Computed values

amorphous InGaZnO4 (a-InGaZnO4), O atom (bonded to 1 In, 1 Ga and 1 Zn at 1.84 to 2.10 Å), pristine structure from quench run 6 by r²SCAN (remark: such values missed their lab check; a learned potential made the glass; the sign means little, as η is near 1) -> NQCC C_Q for ¹⁷O -5.41 MHz, electric field gradient asymmetry parameter 0.95